Calculated properties

## W3TaS4Se4 [P3m1], +0.8% biaxial strain in the (0001) plane
GFN1-xTB (tight binding) results
average DOS within approximately ±0.4 eV of the Fermi level: 0.281 states/eV per atom
total energy per atom referenced to zero strain: 1.434 meV per atom
average in-plane stress (tensile positive): 1.604 GPa

## filled skutterudite LaOs4P12 [Im-3]
SCAN results
remark: doubtful
average DOS within approximately ±0.4 eV of the Fermi level: 0.221 states/eV per atom

## ScNb2VB4 [P1]
vdW-DF-cx results
average DOS within approximately ±0.4 eV of the Fermi level: 0.456 states/eV per atom

## MnFePtNi [Pmm2], (001) plane strained biaxially by -1%
DFT (LDA) results
average DOS within approximately ±0.4 eV of the Fermi level: 1.078 states/eV per atom
max. atomic spin moment m_s: 3.292 μB

## NbNi9Zn2 [P4/mmm]
WC results
remark: doubtful
average DOS within approximately ±0.4 eV of the Fermi level: 0.831 states/eV per atom
DOS spin polarization near E_F: -31.60 %

## Ta4NbCr3C4 [Pm], lattice parameters set to Ta4NbMo3C4 values
DFT (r2SCAN) results
average DOS within approximately ±0.4 eV of the Fermi level: 0.583 states/eV per atom

## ordered NbW0.5Mo0.5Se4 [Imm2]
PBE+D3(BJ) results
average DOS within approximately ±0.4 eV of the Fermi level: 0.396 states/eV per atom

## Zr4Nb2C3N3 [P3m1]
revPBE results
average DOS within approximately ±0.4 eV of the Fermi level: 0.301 states/eV per atom

## LuMo6S8 [R-3], +2.4% biaxial strain in the (0001) plane
DFT (PBEsol) results
remark: doubtful
average DOS within approximately ±0.4 eV of the Fermi level: 0.280 states/eV per atom

## PbSiGe2 [P3m1]
DFT (r2SCAN) results
average DOS within approximately ±0.4 eV of the Fermi level: 0.145 states/eV per atom

## spinel Co2SiO4, (110) plane strained biaxially by +2.4%
DFT (PBEsol) results
average DOS within approximately ±0.4 eV of the Fermi level: 0.567 states/eV per atom
DOS spin polarization near E_F: -99.30 %
max. atomic spin moment m_s: 2.544 μB
average in-plane stress (tensile positive): 7.751 GPa
measured: unstrained Co2SiO4 (orthorhombic, Pnma): ordered moment 3.3 μB (for Co, 4.2 K)

## TiNbN2 [P2/m], (001) plane strained biaxially by +0.8%
DFT (PBEsol) results
average DOS within approximately ±0.4 eV of the Fermi level: 0.421 states/eV per atom

## Co2Al5 [P63/mmc], (0001) plane strained biaxially by +2.4%
SCAN results
average DOS within approximately ±0.4 eV of the Fermi level: 0.278 states/eV per atom

## skutterudite LaRu4P12
DFT (LDA) results
average DOS within approximately ±0.4 eV of the Fermi level: 0.226 states/eV per atom

## Pt2NiAg2Cu7 [Pmmm], (001) plane strained biaxially by -1.2%
DFT (PBEsol) results
remark: doubtful
average DOS within approximately ±0.4 eV of the Fermi level: 0.470 states/eV per atom

## HfVO4 [Pc]
DFT (PBEsol) results
remark: doubtful
average DOS within approximately ±0.4 eV of the Fermi level: 0.420 states/eV per atom
DOS spin polarization near E_F: 95.70 %